DFT results

Compound  Space group  System  Theory  Remark  Result
V5Ru4Ni  P4/mmm, no. 123  -  PBEsol+DMFT  -  computed band gap 0.00 eV
Li2SrO2  P-3m1, no. 164  -  HSE06+BSE  -  binding energy of the lowest direct exciton 0.602 eV; energy of the lowest bright exciton 5.374 eV; refractive index at 589 nm with excitons 1.952
Cr3Rh4  I4/mmm, no. 139  -3% (001) biaxial strain  r2SCAN  -  volume 12.4 Å³/atom
V2CrRh5  Cm, no. 8  -  r2SCAN  doubtful  density 10.28 g/cm³; mean distance to the nearest neighbour 2.606 Å; lattice constant a 12.66 Å; lattice constant b 5.403 Å; lattice constant c 8.595 Å; β of the conventional cell 132.7 °
Au2InBi2  P21/m, no. 11  -  TM  doubtful  density of states within about 0.2 eV of the Fermi level 0.367 states/eV per atom
ordered BaSrSn0.5Ge0.5S4  Pm, no. 6  -  PET-OMAD-S+D3(BJ) (machine-learned potential)  -  energy of formation -1.60 eV/atom
VCuCd2  P4/mmm, no. 123  -  LAK  -  energy of formation 0.19 eV/atom
C20H14S2  P21/c, no. 14  at 4 GPa  rVV10  -  computed smallest direct gap 0.717 eV
CdSn5O6  -  sheet, both in-plane lattice constants changed by -1.6%  r2SCAN  doubtful  electron affinity 3.38 eV
Ru2PdNi3GeSi2  Ama2, no. 40  at 6 GPa  mBEEF  -  density of states within about 0.4 eV of the Fermi level 0.548 states/eV per atom
Ag2Ni5  I4/mmm  -  EAM (force field)  -  shear modulus (Hill average) 39.75 GPa; Young's modulus (Hill average) 106.8 GPa; elastic constant C11 164.6 GPa; elastic constant C12 62.42 GPa; elastic constant C13 107.0 GPa; elastic constant C33 143.4 GPa
Fe4Pt3Ni  Pmmm, no. 47  -  r²SCAN+rVV10  -  net moment 1.78 μB/atom
VPd2  Immm, no. 71  -2% (010) biaxial strain  PET-MAD-S 1.6 (machine-learned potential)  -  energy relative to the unstrained cell 6.974 meV/atom; mean in-plane stress, positive in tension -4.143 GPa
HfZrW2C4  P2/m  -  r²SCAN+SOC  -  volume 11.4 Å³/atom
HfTi2Zn2Al2  C2/m, no. 12  +2.25% (001) biaxial strain  r2SCAN  -  energy relative to the unstrained cell 11.03 meV/atom; mean in-plane stress, positive in tension 4.787 GPa
Sr2CoVO6  Fm-3m, no. 225  -  vdW-DF3-opt2  without LO-TO splitting  top optical phonon 768 cm-1